formula	symmetry	case	functional	remark	result	experimental value
TiZrWN3	P-6	-	GGA-PBEsol	-	basal-plane ρλ 13.41 10⁻¹⁶ Ω m²; ρ0λ along c 17.27 10⁻¹⁶ Ω m²; Poisson's ratio from the Hill-averaged bulk and shear moduli 0.240; longitudinal sound velocity vl (polycrystalline) 7.601 km s⁻¹; shear sound speed (polycrystalline) 4.447 km s⁻¹; θD^el 671.5 K	-
Cu3Au-type Pt3Mn	-	-	r²SCAN	without LO-TO splitting	highest phonon wavenumber at q = 0 (without LO–TO splitting) 208 cm-1	-
ZnMgO2	R3m	at 10 GPa	DD-RSH-CAM	-	computed electronic band gap 5.3 eV	Mg0.5Zn0.5O (alloy): band gap 4.5 eV (film, metastable solid solution)
RuCuAl6	Fm-3m	-	GGA-PBEsol	-	average volume per atom 14 Å3/atom	-
LuInN2	I41/amd	-	MVS	-	computed electronic band gap 2.0 eV	-
Ca2SeTe	P4/mmm	-	RPA@r²SCAN	-	formation energy from the elements -2.0 eV atom⁻¹	-
CdK2SiTe4	I-42m	-	GGA-PBEsol	-	GH 10.29 GPa; Hill Young's modulus EH 26.29 GPa; stiffness matrix element C11 31.77 GPa; stiffness matrix element C12 13.16 GPa; stiffness matrix element C13 9.26 GPa	-
NbTi3C2	Pm	-	N12	-	average volume per atom 13 Å3/atom	-
Co5Nb	Cmmm	-	MACE-MPA-0 (machine-learned potential)	-	bulk modulus K 205 GPa	-
BaO (barium oxide)	P6_3/mmc	-	HSE06+BSE	-	refractive index at 589 nm including excitonic effects 2.053	BaO (rock-salt, Fm-3m): refractive index 1.98 (at 589 nm)
MgSr5	P4/mmm	-	GGA-PBEsol	-	bulk modulus K 14 GPa	-
Al3Ga4P3Sb4	R3m	-	SevenNet-l3i5 (machine-learned potential)	-	lowest optical-branch frequency at the BZ center (negative for an imaginary mode) 30.24 cm-1	-